Y2MoWO8 in C2, #5
functional: r2SCAN
remark: doubtful: the cell and its end members may not have kept one structure
energy of mixing ΔE_mix (reference states: YWO4 and YMoO4, both in space group C2/c): -33.94 meV atom⁻¹